| formula | space group | system | theory | result |
|---|---|---|---|---|
| CoPt7 | Fm-3m | (110) surface, ending in 4 Pt over CoPt3 | DFT-r2SCAN | WF 5.09 eV |
| (100)-oriented CaLaFe2O6 surface | Pmn21, orthorhombic | top layer 2 O, then 2 Fe, from the bulk band edges | DFT-r2SCAN | ionisation energy 5.34 eV |